Computed values

compound & case & functional & remark & site-projected net spin of p character (PAW sphere) [electrons] \\
\hline
AlN & pair made of Zn substituting for Al and Zn substituting for Al (Zn(Al)–Zn(Al)), charge 0, spin 1, about Cs symmetry, nucleus: N with 2 Al at 1.86 to 1.87 Å and 2 Zn at 1.98 to 2.20 Å, with the most spin & HSE06 & sensitive to the k-mesh & 0.440 \\